Simulation summary

La₅AgTe₈ in I4̄, No. 82, neutral vacancy on the Te sublattice (site 1 of 2), relative to the pure elements, supercell of 28 atoms by r²SCAN+SOC (remark: doubtful: it includes the strain energy of another functional's geometry) -> formation energy E_f 2.69 eV
AgHg₂I₅ in P1, No. 1, neutral vacancy on the I sublattice (site 4 of 5), relative to the pure elements, supercell of 32 atoms by HSE06 (remark: doubtful: it includes the strain energy of another functional's geometry) -> formation energy E_f 1.60 eV
Nb₃VRu₄ in P4/mmm, No. 123, neutral vacancy on the Nb sublattice (12-fold site), relative to the pure elements, supercell of 32 atoms by HSE06 (remark: doubtful: it includes the strain energy of another functional's geometry) -> formation energy E_f 2.46 eV
IrCo₂Ni₂Al₅ in P4mm, No. 99, neutral vacancy on the Ni sublattice (next to 8 Al, 2 Co and 4 Ni), relative to the pure elements, supercell of 40 atoms by r2SCAN -> formation energy E_f 1.49 eV
europium dichloride (EuCl₂) in Pnma, No. 62, neutral Cl interstitial, 24-atom host supercell, Eu-rich regime by MACE-MPA-0 (machine-learned potential) (remark: doubtful: the cells may differ in a second way, such as a distortion that only some of them made, so their differences needn't come from the stated change) -> formation energy E_f 3.64 eV
MgHfRhGa in F4̄3m, No. 216, neutral vacancy on the Hf sublattice, relative to the pure elements, supercell of 32 atoms by PET-OMAD-S (machine-learned potential) -> formation energy E_f 1.42 eV
ZrRuAl in P31m, No. 157, neutral vacancy on the Zr sublattice, relative to the pure elements, supercell of 27 atoms by PBEsol -> formation energy E_f 3.80 eV
Pd3CuZn in Cmcm, neutral Pd vacancy (site 2 of 3), 30-atom cell, from the pure elements by PBEsol -> formation energy E_f 1.48 eV
InGaP2 in R-3m, neutral P vacancy (next to 1 P), 32-atom cell, from the pure elements by BEEF-vdW -> formation energy E_f 1.04 eV
HfPt₂S₃Se₃ in P3m1, No. 156, neutral S on the Pt site (next to 6 S), relative to the pure elements, supercell of 36 atoms by rev-vdW-DF2 (remark: doubtful: it includes the strain energy of another functional's geometry) -> formation energy E_f 2.34 eV
CrIr3 in P63/mmc, neutral Cr vacancy, 24-atom cell, Ir-rich by r2SCAN -> formation energy E_f 1.95 eV
Ta2WVS8 in P3m1, neutral S vacancy (site 1 of 8), 36-atom cell, from the pure elements by r²SCAN+D3(BJ) (remark: doubtful: it includes the strain energy of another functional's geometry) -> formation energy E_f 3.13 eV